Computed values

* N2 adsorbed on bare wurtzite ZnO(10-10), coverage 0.75 per nm², intact: rev-vdW-DF2//r2SCAN+rVV10 adsorption energy (negative if bound) -0.22 eV
* WF6/α-cristobalite SiO2(101) with 4.9 Si–H nm⁻², 0.61 intact molecules per nm²: r2SCAN+rVV10 (remark: not checked against measurements) adsorption energy (negative if bound) -0.28 eV
* adsorbed Si2H6 on tetragonal WSi2(112) (Si termination, 16.9 F/nm² preadsorbed), cell cross-section 1.24 nm^2: rev-vdW-DF2 (remark: this method missed its lab check on clean surfaces; the surface itself rearranges; the layer rearranges into a lower form than its reference; the layer has a lower arrangement that the search missed; may include a further rebuilding of the surface) adsorption energy E_ads (negative = bound) -0.33 eV, change in adsorption energy relative to the clean surface (positive = weaker binding) 0.06 eV
* octafluorocyclobutane adsorbed on fluorinated rutile TiO2(110), with 5.2 terminal F and 5.2 bridging F per nm², 0.87 intact molecules per nm²: HSE06-D3//r2SCAN+rVV10 (remark: not checked against measurements; depends on the slab's thickness; the surface is metastable, as it has a lower form) adsorption energy (negative if bound) -0.33 eV
* acetic acid adsorbed on bare tetragonal SrTiO3(001), SrO-ended, 0.83 intact molecules per nm²: RPBE-D3//r2SCAN+rVV10 (remark: the real surface's reconstruction is left out; at best metastable, as a reacted form is lower in r2SCAN+rVV10) adsorption energy (negative if bound) -1.49 eV
* MoCp2Cl2 adsorbed on Mo(110) precovered with 5.7 CH3 per nm², cell cross-section 1.75 nm^2: RPBE//rev-vdW-DF2 (remark: the same calculation in rev-vdW-DF2 missed its lab check on clean surfaces; an adsorbed state may be short-lived) adsorption energy E_ads (negative = bound) 1.39 eV
* ZnEt2 adsorbed on β-Si3N4(10-10) with 4.5 NH2 and 4.5 NH per nm², 0.76 intact molecules per nm²: r2SCAN+rVV10 (remark: not checked against measurements) adsorption energy (negative if bound) -1.08 eV
* hexafluorobutadiene on a clean Al(111) surface, 0.91 intact molecules per nm²: r2SCAN+rVV10 (remark: this method missed its lab check; at best metastable, as a reacted form is lower in r2SCAN+rVV10) adsorption energy (negative if bound) -1.12 eV
* adsorbed O2 on Ru(0001) bearing 1.3 preadsorbed 1,1,1,5,5,5-hexafluoroacetylacetonate (hfac) groups per nm², 1.59 nm² cell, hfac: hexafluoroacetylacetonate: rev-vdW-DF2 (remark: this method missed its lab check on clean surfaces; an adsorbed state may be short-lived; it may split as it lands) adsorption energy E_ads (negative = bound) -2.22 eV
* Sc(N(CH3)2)3 adsorbed on Al/Sc-terminated Al3Sc(111) precovered with 10.3 Sc per nm², cell cross-section 2.03 nm^2: optB88-vdW//rev-vdW-DF2 (remark: the same calculation in rev-vdW-DF2 missed its lab check on clean surfaces) adsorption energy E_ads (negative = bound) -4.71 eV, change in adsorption energy relative to the clean surface (positive = weaker binding) -1.78 eV
* adsorbed (CH3)3CNH2 on Pt(111): RPBE//rev-vdW-DF2 (remark: the same calculation in rev-vdW-DF2 missed its lab check) adsorption energy E_ads (negative = bound) -0.41 eV, formation energy referenced to gas-phase CH4, NH3 and H2 2.91 eV
* BuSH adsorbed on bare monoclinic HfO2(-111), coverage 0.76 per nm², intact: ωB97M-V//r2SCAN+rVV10 (remark: not checked against measurements) adsorption energy (negative if bound) -1.33 eV